First-principles data

With DFT (LDA), we obtain for an ultrathin sheet of SnTiSSe₃ (+2% uniaxial strain along the shortest lattice vector) a vacuum work function of 5.9 eV.
Calculations on an ultrathin sheet of TiZrAs₂Br₂ with DFT-r2SCAN yield a vacuum work function of 5.1 eV.
With DFT-PBE, we obtain for a sheet of WTaS2Se2 a vacuum work function of 5.6 eV.
Calculations on an ultrathin sheet of TiWSe₄ with DFT (LDA) yield a vacuum work function of 5.7 eV.
Calculations on an ultrathin sheet of CoBr₂ (lattice fixed to that of CoCl₂) with DFT-PBEsol yield a vacuum work function of 5.4 eV.
With DFT-PBE, we obtain for a sheet of MnTe (remark: doubtful) a vacuum work function of 4.2 eV.
With rev-vdW-DF2, we obtain for an ultrathin sheet of Ge₂MnTe₄ (remark: doubtful) a vacuum work function of 4.9 eV.
With DFT-PBE, we obtain for a sheet of MnP2GeTe6 a vacuum work function of 4.3 eV.
Calculations on an ultrathin sheet of WTaSe₄ (+2% in-plane uniaxial strain perpendicular to the shortest lattice vector) with DFT-PBEsol yield a vacuum work function of 5.4 eV.
Calculations on an ultrathin sheet of CrFeO₄ with WC yield a vacuum work function of 7.1 eV.
Calculations on an ultrathin sheet of SnVSe₄ (-1% in-plane uniaxial strain perpendicular to the shortest lattice vector) with WC yield a vacuum work function of 5.6 eV.
Calculations on an ultrathin sheet of Sb with DFT-PBEsol (remark: doubtful) yield a vacuum work function of 3.8 eV.
Calculations on a sheet of Ti2Te3S (+3% biaxial strain in its plane) with DFT-PBEsol (remark: doubtful) yield a vacuum work function of 5.2 eV.
Calculations on an ultrathin sheet of NbCrTe₄ with DFT-HSE06 (remark: doubtful: this k-mesh is coarse for a metal) yield a vacuum work function of 4.9 eV.
Calculations on a sheet of VSe2 with r2SCAN+rVV10 yield a vacuum work function of 5.4 eV.
Calculations on a sheet of Hf2VSe6 (+1% biaxial strain in its plane) with DFT-PBE yield a vacuum work function of 5.6 eV.
Calculations on an ultrathin sheet of MoTaS₂Se₂ with SCAN yield a vacuum work function of 5.2 eV.
Calculations on a sheet of ScInSe2Te (on the lattice of ScAsSe2Te) with DFT (LDA) (remark: doubtful) yield a vacuum work function of 5.5 eV.
With DFT (LDA), we obtain for an ultrathin sheet of SnZrSe₂Te₂ (remark: doubtful) a vacuum work function of 5.2 eV.
With DFT-r2SCAN, we obtain for an ultrathin sheet of TeMoO₆ (remark: doubtful) a vacuum work function of 9.9 eV.
Calculations on an ultrathin sheet of WS₂ with DFT-r2SCAN yield a vacuum work function of 5.1 eV.
Calculations on an ultrathin sheet of FeI₂ (+2% in-plane biaxial strain) with DFT-HSE06 (remark: not the ground state; doubtful: this k-mesh is coarse for a metal) yield a vacuum work function of 5.3 eV.
Calculations on a sheet of Zr2VWSe8 with DFT-PBEsol (remark: not the ground state) yield a vacuum work function of 5.1 eV.
Calculations on an ultrathin sheet of TiMnO₂Br₂ with RPBE (remark: doubtful) yield a vacuum work function of 5.5 eV.